ZrNbF<sub>6</sub> (Fm-3m), under biaxial strain of -1% in the (111) plane; DFT (PBE); length of lattice vector a 8.355 Å; volumetric mass density 3.397 g/cm3; average nearest-neighbor distance ⟨d<sub>NN</sub>⟩ 2.084 Å; shortest Zr nearest-neighbour distance 2.082 Å; maximum first-shell bond length around zirconium 2.082 Å; (111) out-of-plane strain 1.820 %